Calculated properties

gas-phase abstraction TaH3Cp2 + NH2 → TaH2Cp2 + NH3 by r2SCAN-D4//ωB97X-D3(BJ) (remark: the same calculation in ωB97M-V missed its lab check on transition metals' reaction enthalpies; strong spin-orbit coupling is left out) => reaction enthalpy at 298 K -170.0 kJ/mol
gas-phase abstraction MoH2(EtCp)2 + OH → MoH(EtCp)2 + H2O by ωB97M-V//ωB97X-D3(BJ) (remark: this method missed its lab check on transition metals' reaction enthalpies) => reaction enthalpy at 298 K -213.9 kJ/mol, Gibbs energy of reaction at 100 °C and 1 bar -216.7 kJ/mol, Gibbs energy of reaction at 200 °C and 1 bar -217.2 kJ/mol, Gibbs energy of reaction at 300 °C and 1 bar -217.6 kJ/mol, Gibbs energy of reaction at 400 °C and 1 bar -217.9 kJ/mol
gas-phase proton-transfer reaction W(CH3)6 + HCl → W(CH3)5Cl + CH4 by PBE0-D3(BJ)//ωB97X-D3(BJ) (remark: the same calculation in ωB97M-V missed its lab check on transition metals' reaction enthalpies) => reaction enthalpy at 298 K -156.5 kJ/mol
gas-phase protolysis SiH(N(CH3)2)3 + N2H4 → SiH(N(CH3)2)2(NHNH2) + HN(CH3)2 by r2SCAN-D4//ωB97X-D3(BJ) => reaction enthalpy at 298 K 0.8 kJ/mol
gas-phase proton-transfer reaction MoOCl4 + PH3 → MoO(PH2)Cl3 + HCl by ωB97M-V//ωB97X-D3(BJ) (remark: this method missed its lab check on transition metals' reaction enthalpies) => reaction enthalpy at 298 K 22.7 kJ/mol, Gibbs energy of reaction at 100 °C and 1 bar 22.5 kJ/mol, Gibbs energy of reaction at 200 °C and 1 bar 22.3 kJ/mol, Gibbs energy of reaction at 300 °C and 1 bar 21.9 kJ/mol, Gibbs energy of reaction at 400 °C and 1 bar 21.4 kJ/mol
gas-phase protolysis Rh(hfac)(CO)2 + (CH3)3CNH2 → Rh((CH3)3CNH)(CO)2 + Hhfac, Hhfac: hexafluoroacetylacetone (enol), hfac: hexafluoroacetylacetonate by r2SCAN-D4//ωB97X-D3(BJ) (remark: the same calculation in ωB97M-V missed its lab check on transition metals' reaction enthalpies) => reaction enthalpy at 298 K 141.7 kJ/mol
the gas-phase protolysis WH(O)Cl3 + H2 → WH2(O)Cl2 + HCl by PBE0-D3(BJ)//ωB97X-D3(BJ) (remark: the same calculation in ωB97M-V missed its lab check on transition metals' reaction enthalpies) => reaction enthalpy at 298 K 59.8 kJ/mol
the gas-phase protolysis RhCl3 + CH3C(O)OH → Rh(CH3C(O)O)Cl2 + HCl by ωB97M-V//ωB97X-D3(BJ) (remark: this method missed its lab check on transition metals' reaction enthalpies; a ground state's spin is unsure) => reaction enthalpy at 298 K -26.5 kJ/mol, Gibbs energy of reaction at 100 °C and 1 bar -20.4 kJ/mol, Gibbs energy of reaction at 200 °C and 1 bar -18.7 kJ/mol, Gibbs energy of reaction at 300 °C and 1 bar -17.2 kJ/mol, Gibbs energy of reaction at 400 °C and 1 bar -15.8 kJ/mol
gas-phase proton-transfer reaction AlH2(C2H5) + H2 → AlH3 + C2H6 by PBE0-D3(BJ)//ωB97X-D3(BJ) => reaction enthalpy at 298 K -22.0 kJ/mol
InH2F + AlH3 → InH3 + AlH2F (gas-phase ligand exchange) by ωB97M-V//ωB97X-D3(BJ) (remark: not checked against measurements) => reaction enthalpy at 298 K -112.0 kJ/mol, Gibbs energy of reaction at 100 °C and 1 bar -111.1 kJ/mol, Gibbs energy of reaction at 200 °C and 1 bar -110.8 kJ/mol, Gibbs energy of reaction at 300 °C and 1 bar -110.5 kJ/mol, Gibbs energy of reaction at 400 °C and 1 bar -110.2 kJ/mol
the gas-phase ligand exchange SiH(CH3)2(N(CH3)2) + AlH3 → SiH2(CH3)(N(CH3)2) + AlH2(CH3) by PW6B95-D3(BJ)//ωB97X-D3(BJ) (remark: not checked against measurements) => reaction enthalpy at 298 K 1.1 kJ/mol
ReCl5 + SiH(CH3)3 → ReHCl4 + SiCl(CH3)3 (gas-phase ligand exchange) by CCSD(T)//ωB97X-D3(BJ) (remark: not checked against measurements; strong spin-orbit coupling is left out) => reaction enthalpy at 298 K -52.5 kJ/mol
the gas-phase protolysis InF3 + (CH3)2NNH2 → In(CH3N(CH3)NH)F2 + HF by ωB97M-V//ωB97X-D3(BJ) => reaction enthalpy at 298 K 14.3 kJ/mol, Gibbs energy of reaction at 100 °C and 1 bar 22.2 kJ/mol, Gibbs energy of reaction at 200 °C and 1 bar 25.0 kJ/mol, Gibbs energy of reaction at 300 °C and 1 bar 27.7 kJ/mol, Gibbs energy of reaction at 400 °C and 1 bar 30.4 kJ/mol
protolytic ligand substitution of WCl6(g) with (CH3)3CNH2(g) that produces W((CH3)3CNH)Cl5(g) and releases HCl(g) by ωB97M-V//ωB97X-D3(BJ) (remark: this method missed its lab check on transition metals' reaction enthalpies) => reaction enthalpy at 298 K -18.8 kJ/mol, Gibbs energy of reaction at 100 °C and 1 bar -14.3 kJ/mol, Gibbs energy of reaction at 200 °C and 1 bar -12.7 kJ/mol, Gibbs energy of reaction at 300 °C and 1 bar -11.2 kJ/mol, Gibbs energy of reaction at 400 °C and 1 bar -9.7 kJ/mol
the gas-phase protolysis TaBr2I3 + HI → TaBrI4 + HBr by CCSD(T)//ωB97X-D3(BJ) (remark: the same calculation in ωB97M-V missed its lab check on transition metals' reaction enthalpies) => reaction enthalpy at 298 K 10.5 kJ/mol
gas-phase proton-transfer reaction WO(CH3O)Cl3 + CH3OH → WO(CH3O)2Cl2 + HCl by ωB97M-V//ωB97X-D3(BJ) (remark: this method missed its lab check on transition metals' reaction enthalpies) => reaction enthalpy at 298 K -29.2 kJ/mol, Gibbs energy of reaction at 100 °C and 1 bar -17.7 kJ/mol, Gibbs energy of reaction at 200 °C and 1 bar -14.6 kJ/mol, Gibbs energy of reaction at 300 °C and 1 bar -11.6 kJ/mol, Gibbs energy of reaction at 400 °C and 1 bar -8.8 kJ/mol
the gas-phase protolysis Ir(acac)(CO)2 + (CH3)2NNH2 → Ir(CH3N(CH3)NH)(CO)2 + Hacac, Hacac: acetylacetone (enol), acac: acetylacetonate by r2SCAN-D4//ωB97X-D3(BJ) (remark: the same calculation in ωB97M-V missed its lab check on transition metals' reaction enthalpies) => reaction enthalpy at 298 K 60.1 kJ/mol
reaction of ReCl5 with Si2H6 to form Re(SiH3)Cl4 and SiH3Cl in the gas phase by r2SCAN-D4//ωB97X-D3(BJ) (remark: not checked against measurements; strong spin-orbit coupling is left out) => reaction enthalpy at 298 K -48.3 kJ/mol
ZrF4 + SiH2I2 → ZrF3I + SiH2FI (gas-phase ligand exchange) by ωB97M-V//ωB97X-D3(BJ) (remark: not checked against measurements) => reaction enthalpy at 298 K -14.8 kJ/mol, Gibbs energy of reaction at 100 °C and 1 bar -20.9 kJ/mol, Gibbs energy of reaction at 200 °C and 1 bar -22.4 kJ/mol, Gibbs energy of reaction at 300 °C and 1 bar -23.9 kJ/mol, Gibbs energy of reaction at 400 °C and 1 bar -25.3 kJ/mol
AlHF2 + BH3 → AlH2F + BH2F (gas-phase ligand exchange) by PBE0-D3(BJ)//ωB97X-D3(BJ) (remark: not checked against measurements) => reaction enthalpy at 298 K 30.9 kJ/mol
gas-phase insertion reaction of SiCl2 with Ta(CH3)3Cl2 giving Ta(SiCl3)(CH3)3Cl by r2SCAN-D4//ωB97X-D3(BJ) (remark: the same calculation in ωB97M-V missed its lab check on transition metals' reaction enthalpies) => reaction enthalpy at 298 K -86.1 kJ/mol
gas-phase protolysis Co(Me-amd)2 + HI → Co(Me-amd)I + HMe-amd, HMe-amd: N,N'-dimethylacetamidine, Me-amd: N,N'-dimethylacetamidinate by ωB97M-V//ωB97X-D3(BJ) (remark: this method missed its lab check on transition metals' reaction enthalpies) => reaction enthalpy at 298 K -54.2 kJ/mol, Gibbs energy of reaction at 100 °C and 1 bar -71.1 kJ/mol, Gibbs energy of reaction at 200 °C and 1 bar -76.2 kJ/mol, Gibbs energy of reaction at 300 °C and 1 bar -81.2 kJ/mol, Gibbs energy of reaction at 400 °C and 1 bar -86.3 kJ/mol
gas-phase protolysis Hf(N(CH3)2)4 + (CH3)2NNH2 → Hf(CH3N(CH3)NH)(N(CH3)2)3 + HN(CH3)2 by ωB97M-V//ωB97X-D3(BJ) (remark: this method missed its lab check on transition metals' reaction enthalpies) => reaction enthalpy at 298 K -40.5 kJ/mol, Gibbs energy of reaction at 100 °C and 1 bar -34.6 kJ/mol, Gibbs energy of reaction at 200 °C and 1 bar -33.6 kJ/mol, Gibbs energy of reaction at 300 °C and 1 bar -32.7 kJ/mol, Gibbs energy of reaction at 400 °C and 1 bar -31.9 kJ/mol
gas-phase silylation Cu(iPr-amd) + Si2Cl6 → Cu(SiCl3) + SiCl3N(C(CH3)(NCH(CH3)2))(CH(CH3)2), iPr-amd: N,N'-diisopropylacetamidinate by r2SCAN-D4//ωB97X-D3(BJ) (remark: not checked against measurements) => reaction enthalpy at 298 K -94.2 kJ/mol
RuCl4 + N2H4 → Ru(NH2)2Cl4 (gas phase, oxidative addition) by PBE0-D3(BJ)//ωB97X-D3(BJ) (remark: the same calculation in ωB97M-V missed its lab check on transition metals' reaction enthalpies; a ground state's spin is unsure; spin-contaminated; a species has a lower, rearranged form; the path may end in a higher isomer of the product) => reaction enthalpy at 298 K -23.0 kJ/mol
the gas-phase ligand exchange GeCl3CH3 + Al(CH3)3 → GeCl2(CH3)2 + Al(CH3)2Cl by PW6B95-D3(BJ)//ωB97X-D3(BJ) (remark: not checked against measurements) => reaction enthalpy at 298 K -101.6 kJ/mol
gas-phase reaction between RuOF4 and NH3 yielding the addition product Ru(NH2)(OH)F4 by PBE0-D3(BJ)//ωB97X-D3(BJ) (remark: not checked against measurements; spin-contaminated) => reaction enthalpy at 298 K -39.8 kJ/mol
gas-phase reaction CH3C(CH3)NCHCH2 → CH3C(CH2)NCHCH2 + H by r2SCAN+rVV10//PBE0-D3(BJ) (remark: not checked against measurements) => reaction enthalpy at 298 K 330.9 kJ/mol
gas-phase proton-transfer reaction Ta(NH2)I4 + NH3 → Ta(NH2)2I3 + HI by r2SCAN-D4//ωB97X-D3(BJ) (remark: the same calculation in ωB97M-V missed its lab check on transition metals' reaction enthalpies) => reaction enthalpy at 298 K 29.0 kJ/mol
the gas-phase oxidative addition IrCl3 + H2O → IrH(OH)Cl3 by PW6B95-D3(BJ)//ωB97X-D3(BJ) (remark: the same calculation in ωB97M-V missed its lab check on transition metals' reaction enthalpies; strong spin-orbit coupling is left out) => reaction enthalpy at 298 K -2.1 kJ/mol
the gas-phase protolysis SiBr3Cl + HCl → SiBr2Cl2 + HBr by ωB97M-V//ωB97X-D3(BJ) => reaction enthalpy at 298 K -6.9 kJ/mol, Gibbs energy of reaction at 100 °C and 1 bar -8.8 kJ/mol, Gibbs energy of reaction at 200 °C and 1 bar -9.4 kJ/mol, Gibbs energy of reaction at 300 °C and 1 bar -10.1 kJ/mol, Gibbs energy of reaction at 400 °C and 1 bar -10.8 kJ/mol
gas-phase proton-transfer reaction Ti(NH2)Cl3 + NH3 → Ti(NH2)2Cl2 + HCl by r2SCAN-D4//ωB97X-D3(BJ) (remark: the same calculation in ωB97M-V missed its lab check on transition metals' reaction enthalpies) => reaction enthalpy at 298 K 71.6 kJ/mol